Simulation summary

| crystal | symmetry | method | remark | highest optical phonon frequency at Γ [cm-1] |
|---|---|---|---|---|
| TiCuZnIn | No. 47 | DFT-HSE06 | doubtful: it relaxed to a cell whose proportions differ from the given one's by over 8%; without LO-TO splitting | 266 |